DFT results

Compound	Space group	Functional	Lowest zone-centre optic mode frequency (negative when imaginary) [1/cm]
trigonal HfO₂	P-3m1, trigonal	PBE+D3(BJ)	265.5
K2SnGeO4	C2	LDA	39.80
monoclinic Y₂ScInN₄	C2/m, monoclinic	PET-MAD-S 1.6+D3(BJ) (machine-learned potential)	118.2
cubic HfGeSi₄N₈	F-43m, cubic	GFN1-xTB (tight binding)	133.9
hexagonal In₂GaAlO₆	P-6m2, hexagonal	PBE	86.10
orthorhombic Pb₂HfTiO₆	Imm2, orthorhombic	MACE-MPA-0 (machine-learned potential)	38.54
trigonal AlYO₃	P3m1, trigonal	PET-OMAD-S+D3(BJ) (machine-learned potential)	146.4
tetragonal In₂Ga₅N₇	I-4m2, tetragonal	GFN1-xTB (tight binding)	54.63